Simulation summary

| Crystal | Space group | System | Method | Remark | Defect formation energy [eV] |
|---|---|---|---|---|---|
| Y₆Ge₂As₃Se | P1̄ | neutral Se-on-Ge antisite (Se_{Ge}), 36-atom supercell, elemental reference states | DFT-LDA | doubtful: it includes the strain energy of another functional's geometry | -3.05 |